Task: estimate the transition-state theory on rev-vdW-DF2//r2SCAN+rVV10 result for the reaction [C2H5O]* + Hf(NMe2)4 → NMe2* + [C2H5O]Hf(NMe2)3 (Hf(NMe2)4 = tetrakis(dimethylamido)hafnium) at a full inhibitor layer of ethanol (bound by EtOH + OH* → C2H5O* + H2O; 4.5 per nm²) on hydroxylated monoclinic ZrO2(-111), with 4.5 bridging OH per nm² (1.33 nm² cell, gas at 10 Pa) (remark: not checked against measurements; from a constrained structure, not a true saddle; with estimated vibrations).
Answer: Ea(from adsorbed state, 250 °C) in the Arrhenius rate law 1.70 eV, log10 k_fwd (k_fwd in s⁻¹, adsorbed reactant) at 250 °C -9.3 and base-10 logarithm of the reactive sticking coefficient, 250 °C -24.2

Q: What does r2SCAN+rVV10 give for the etch step (*Si)2(*SiF)Si• + CCl4(g) → (*Si)2(*SiF)SiCl + CCl3(g) (the dangling bond taking Cl from CCl4) on Si(100) 2×1 with both atoms of every dimer bearing one F (periodic surface cell, 1.18 nm² in area) (remark: this method missed its lab check on barriers; no saddle was found; semilocal DFT tends to lower or remove radicals' barriers; the barrier from the intact adsorbed state is unknown)?
A: The activation energy referenced to the starting configuration of the path is 0.00 eV and the effective barrier including desorption, defined as the largest rise from any state to a later state is 0.22 eV.